DFT results

Compound & Symmetry & Functional & Result & measured \\
\hline
MnNi3 & I4/mmm, no. 139 & r2SCAN & Mn magnetic moment 3.53 μB & MnNi3 (Pm-3m): ordered moment 3.18 μB (powder, for Mn, ordered, W = 0.905, neutron diffraction) \\
Mg3FeSi2O8 & P2_1/c, no. 14 & r²SCAN+U & Fe magnetic moment 3.48 μB & - \\
Mn6FeIr & P4/mmm, no. 123 & r2SCAN & Fe magnetic moment 2.60 μB; Ir magnetic moment 0.20 μB & - \\
La3ZnO6 & Cmc2_1, no. 36 & r2SCAN & Zn magnetic moment 0.08 μB & - \\
C12H12CoN10O2S2 & P21/c & r²SCAN+rVV10 & Co magnetic moment 2.58 μB & - \\
BaNiPuS3 & Cmcm & r2SCAN & Ni magnetic moment -0.70 μB; Pu magnetic moment 4.45 μB & - \\
Rb3YNp2Se6 & C2/m, no. 12 & r²SCAN+rVV10 & Np magnetic moment 3.75 μB & - \\
Tl2ScPaTe4 & P2/m, no. 10 & r²SCAN+rVV10 & Sc magnetic moment 0.20 μB; Pa magnetic moment 1.34 μB & - \\
FePdAu & I4mm, no. 107 & r2SCAN & Fe magnetic moment 3.30 μB; Pd magnetic moment 0.28 μB; Au magnetic moment 0.05 μB & - \\
Ni3V(PO4)4 & Pm, no. 6 & r²SCAN+U & V magnetic moment 0.11 μB & - \\
VSeCl & C2/m, no. 12 & r²SCAN+rVV10 & V magnetic moment 1.84 μB; Se magnetic moment -0.13 μB & - \\
SrScSn & Pnma, no. 62 & r2SCAN & Sr magnetic moment 0.07 μB; Sc magnetic moment 0.54 μB; Sn magnetic moment -0.05 μB & - \\
Na4InNp3S8 & R-3m, no. 166 & r2SCAN & In magnetic moment 0.04 μB; Np magnetic moment 3.61 μB & - \\
CuSiF6·4H2O & P2_1/c, no. 14 & r²SCAN+rVV10 & Cu magnetic moment 0.75 μB & - \\
BaCeNiS3 & Cmcm, no. 63 & r2SCAN & Ce magnetic moment 0.49 μB; Ni magnetic moment -0.47 μB & - \\
Ag2MgGaS4 & I-4, no. 82 & r2SCAN & S magnetic moment 0.06 μB & - \\
Ta8Co & I4/mmm, no. 139 & r2SCAN & Co magnetic moment 1.40 μB & - \\
Mg2Ru2Ge & P4/mbm & r2SCAN & Ru magnetic moment 0.30 μB & - \\
Ni2Rh6Pt & C2/m, no. 12 & r2SCAN & Ni magnetic moment 0.96 μB; Pt magnetic moment 0.24 μB & - \\
K3PaPu2Te6 & C2/m, no. 12 & r²SCAN+rVV10 & Pa magnetic moment 1.19 μB; Pu magnetic moment 5.23 μB & - \\
VPd14Pt & P4/mmm & r2SCAN & V magnetic moment -1.71 μB; Pt magnetic moment 0.32 μB & - \\
Ag3Mn2Br8 & C2/m, no. 12 & r²SCAN+U+rVV10 & Mn magnetic moment 4.38 μB & - \\
BaSrIn & C2/m, no. 12 & r2SCAN & In magnetic moment 0.05 μB & - \\
Y2MgCo & P4/mmm, no. 123 & r2SCAN & Y magnetic moment -0.12 μB; Mg magnetic moment 0.07 μB; Co magnetic moment 1.58 μB & - \\
CsBiMnCl6 & P312, no. 149 & r²SCAN+U+rVV10 & Mn magnetic moment 4.50 μB & - \\
ZnMnF6 & P-31c, no. 163 & r²SCAN+U & Mn magnetic moment 2.51 μB & - \\
FeRhCu & P4/nmm, no. 129 & r2SCAN & Fe magnetic moment 3.17 μB; Rh magnetic moment 0.82 μB; Cu magnetic moment 0.06 μB & - \\
BiCoRhO6 & P312, no. 149 & r²SCAN+U & Rh magnetic moment 0.56 μB; O magnetic moment 0.10 μB & - \\
KCeSiSe4 & P2_1, no. 4 & r²SCAN+rVV10 & Ce magnetic moment 1.01 μB & - \\
Mn5ZnGa4 & P4/mmm, no. 123 & r2SCAN & Zn magnetic moment -0.11 μB & - \\
Fe3Co4Zn & P4/mmm, no. 123 & r2SCAN & Co magnetic moment 1.70 μB; Zn magnetic moment -0.09 μB & - \\
ordered Zr0.5Ti1.5Co & Cmcm, no. 63 & r2SCAN & Zr magnetic moment -0.11 μB; Co magnetic moment -0.05 μB & - \\